DFT results

crystal; symmetry; method; B0 [GPa]
V2PdNi; #65; PBEsol; 225
In5P2AsSb2; Imm2; PBEsol; 53
MnFe2Pd4Ni5; P4/mmm; PBEsol; 207
BaIrRhB2; #119; PBEsol; 103
TiW2Mn; F-43m; PBEsol; 257
Fe3Ga2; #166; PBEsol; 143
VMoNbS6; #8; rVV10; 54
Ru6Pt; #12; PBEsol; 335
AuCu4; I4/m; PBEsol; 170
K4NiPdTe4; #12; r2SCAN; 25
Ca2Mg3InZn8; #115; PET-MAD-S 1.6 (machine-learned potential); 53
MgCd3Zn2Te2S4; #8; PET-OMat-S (machine-learned potential); 48
Hf5ScRu4Ni2; #139; PBEsol; 184
Hf2Ta3Nb2C7; #107; MACE-MPA-0 (machine-learned potential); 332
InGaS3; #9; PET-OMat-S+D3(BJ) (machine-learned potential); 31
ordered Zn0.125Cd0.875Se0.125Te0.875; #25; Stillinger-Weber (force field); 46
Ag7In3; #12; PBEsol; 99
CoNiZn2; #225; PET-OMat-S (machine-learned potential); 153
CsAgTeCl6; #149; PBEsol; 13
Cs2IBr3; Cm; CAM-B3LYP; 6
CsRbFeH4; #119; MACE-MPA-0 (machine-learned potential); 14
Cu3AgAl4O8; #166; PBEsol; 178
CuSnSb; #156; r2SCAN; 28
La4HF3Cl8; #44; rVV10; 33